Calculated properties

Q: What does PBEsol give for LuBaO6Br (P312, no. 149)?
A: The B_0 is 83 GPa.

Task: estimate the PBEsol result for K2FCl (R-3m, no. 166).
Answer: B_0 24 GPa

Q: What does BEEF-vdW give for Ca4BiTeSBr (I-4m2)?
A: The B_0 is 34 GPa.

Q: What does PBEsol give for TaW2Ru (Pm)?
A: The B_0 is 290 GPa.

Q: What does HSE06+D3(BJ) give for AgBrCl (P21/m, no. 11)?
A: The B_0 is 24 GPa.

Task: estimate the PBEsol result for AgCs3Br2 (I4/mmm, no. 139).
Answer: B_0 10 GPa

Q: What does PBEsol give for RhNb3 (Fm-3m, no. 225)?
A: The B_0 is 217 GPa.

Q: What does SevenNet-0 (machine-learned potential) give for CuGePTe (R3m, no. 160)?
A: The B_0 is 59 GPa.